{"compound": "appearance of Cl⁺ from gaseous CF2ClI under electron impact (co-products: CF2I + 2 e⁻)", "method": "PBE0-D3(BJ)//ωB97X-D3(BJ)", "E_th (thermochemical, 0 K) [eV]": 16.27}
{"compound": "gas-phase dissociative electron attachment e⁻ + MoOCl(OiPr) → MoOCl + OiPr⁻", "method": "r2SCAN-D4//ωB97X-D3(BJ)", "remark": "not checked against measurements", "E_th (thermochemical, 0 K) [eV]": 2.46}